1. C11H14ClNOS (P2_1): r2SCAN+rVV10 N 2p PDOS per atom integrated over occupied states 3.4, barycentre of the filled part of the N 2p band referenced to the valence band edge Ev -3.37 eV, S 3p PDOS per atom integrated over occupied states 2.6, barycentre of the filled part of the S 3p band referenced to the valence band edge Ev -4.67 eV, Cl 3p PDOS per atom integrated over occupied states 5.1, barycentre of the filled part of the Cl 3p band referenced to the valence band edge Ev -3.31 eV
2. TaPbKSe4 (P2_1/m): r2SCAN+rVV10 Se 4p PDOS per atom integrated over occupied states 4.6, barycentre of the filled part of the Se 4p band referenced to the valence band edge Ev -1.73 eV